ordered Ta0.5Nb0.5N in C2, #5; BLYP; average DOS within approximately ±0.4 eV of the Fermi level: 0.134 states/eV per atom
WNbS3Se in P3m1, #156, neutral Se-on-S antisite defect (site 1 of 3), 24-atom cell; GFN1-xTB (tight binding); average DOS within approximately ±0.4 eV of the Fermi level: 0.533 states/eV per atom
ordered Sn0.25Ge0.625Si0.125 in R3m, #160, Bi incorporated on the Sn sublattice (next to 4 Ge), 12.5% Bi; DFT (LDA); average DOS within approximately ±0.4 eV of the Fermi level: 0.120 states/eV per atom
Al4CuPt3 in R3, #146, Sn incorporated on the Al sublattice (next to 1 Cu and 6 Pt), 12.5% Sn; DFT (PBEsol); average DOS within approximately ±0.4 eV of the Fermi level: 0.261 states/eV per atom
ordered RuGe0.5Si0.5 in P4/mmm, #123, Cu incorporated on the Ge sublattice, 1 in 8; DFT (r2SCAN); average DOS within approximately ±0.4 eV of the Fermi level: 0.241 states/eV per atom
VTiO4 in Pc, #7; DFT (PBE); average DOS within approximately ±0.4 eV of the Fermi level: 0.338 states/eV per atom; spin polarization near EF: 89.47 %; maximum local spin moment: 0.742 μ_B
HgLiNa in P-6m2, #187; DFT (PBE); average DOS within approximately ±0.4 eV of the Fermi level: 0.494 states/eV per atom
bcc Fe in Im-3m; r2SCAN+rVV10; average DOS within approximately ±0.4 eV of the Fermi level: 0.713 states/eV per atom; spin polarization near EF: -40.83 %; maximum local spin moment: 2.587 μ_B [lab value: ordered moment = 2.18 μB (for Fe, net of 3d and 4s parts, neutron diffraction)]
Zr2HfN3 in I4/mmm, #139; DFT (PBE); average DOS within approximately ±0.4 eV of the Fermi level: 0.318 states/eV per atom
WSiC2 in R3m, #160; DFT (r2SCAN); average DOS within approximately ±0.4 eV of the Fermi level: 0.387 states/eV per atom
NbSTe in R3m; r2SCAN+D3(BJ)-ATM (remark: doubtful); average DOS within approximately ±0.4 eV of the Fermi level: 0.715 states/eV per atom
B1 NbC, Ta incorporated on the Nb sublattice, 1 in 16; DFT (r2SCAN); average DOS within approximately ±0.4 eV of the Fermi level: 0.350 states/eV per atom
NbMoN2 in Imm2, S substituting for N (next to 4 Mo and 2 Nb), 25% S; DFT (PBEsol); average DOS within approximately ±0.4 eV of the Fermi level: 0.315 states/eV per atom
HfTa2MoW2C6 in Pm; LDA (VWN); average DOS within approximately ±0.4 eV of the Fermi level: 0.381 states/eV per atom
orthorhombic CuTe, Bi incorporated on the Te sublattice, 25% Bi; PBEsol+D3; average DOS within approximately ±0.4 eV of the Fermi level: 0.357 states/eV per atom
rocksalt ZrN, neutral Zr-site vacancy, 32-atom cell; DFT (PBE); average DOS within approximately ±0.4 eV of the Fermi level: 0.328 states/eV per atom
WNbS2Te2 in P3m1, #156, Ta incorporated on the Nb sublattice, 11.1% Ta; DFT (r2SCAN) (remark: doubtful: the cells may differ in a second way, such as a distortion that only some of them made, so their differences needn't come from the stated change); average DOS within approximately ±0.4 eV of the Fermi level: 0.374 states/eV per atom
Nb2CAs MAX phase, neutral C-site vacancy, 32-atom cell; AM05; average DOS within approximately ±0.4 eV of the Fermi level: 0.357 states/eV per atom
WC-type NbN, neutral O interstitial defect, 36-atom cell; PBE+rVV10L; average DOS within approximately ±0.4 eV of the Fermi level: 0.105 states/eV per atom
Si2CGe in P3m1, #156, N incorporated on the C sublattice, 11.1% N; DFT (PBE); average DOS within approximately ±0.4 eV of the Fermi level: 0.214 states/eV per atom
Ni3Co3Fe2 in P-4m2, #115, Li incorporated on the Ni sublattice (next to 4 Co, 4 Fe and 4 Ni), 16.7% Li; DFT (r2SCAN); average DOS within approximately ±0.4 eV of the Fermi level: 0.680 states/eV per atom; spin polarization near EF: -61.30 %; total spin magnetic moment of the cell: 25.08 μ_B; maximum local spin moment: 3.003 μ_B
VZrC2 in P4/mmm, #123, neutral C-site vacancy (next to 4 V and 2 Zr), under +1.5% of biaxial strain in the (001) plane, 32-atom cell; DFT (PBEsol); average DOS within approximately ±0.4 eV of the Fermi level: 0.393 states/eV per atom
CSi3 in Pm, #6, neutral O interstitial defect, 24-atom cell; DFT (LDA); average DOS within approximately ±0.4 eV of the Fermi level: 0.160 states/eV per atom
Hf2AgSb3 in P-4m2, #115, Nb incorporated on the Hf sublattice, 1 in 8; DFT (PBE); average DOS within approximately ±0.4 eV of the Fermi level: 0.495 states/eV per atom